* Hf3TiSe6Te2 (P2/m), Sb substituting for Se (next to 3 Hf), 1 in 24: rVV10 substitution energy 2.25 eV
* orthorhombic intermetallic Sr2Pd4Zn5 (Fmmm, orthorhombic), Cd substitutional on Zn (site 3 of 3), 1 in 15: PET-OMat-S (machine-learned potential) substitution energy 0.36 eV